Computed values

a-InGaZnO4 obtained at a quenching rate of 3 K ps⁻¹, O atom (neighbours Ga at 1.86 Å (which has 4 O), Zn at 2.00 Å (5 O), Zn at 2.09 Å (4 O), In at 2.11 Å (5 O); 3.54 Å from the defect) at interstitial H (charge -1; as H on metal; nearest metals Zn at 1.8 Å, In at 1.9 Å, Zn at 2.5 Å, In at 3.4 Å and Zn at 3.5 Å) / HSE06 ΔSCF on r²SCAN geometries (remark: not checked against measurements; a learned potential made the glass; usually not the lowest form at this charge; includes a lasting rearrangement of the glass; without the cell's charged background, about 0.2 eV higher per unit of positive charge) / oxygen 1s core-level binding energy minus its mean value in the film without defects 0.77 eV